{"compound": "LaAsO4", "space_group": "I41/amd", "method": "DD-RSH-CAM", "calculated E_gap [eV]": 8.22}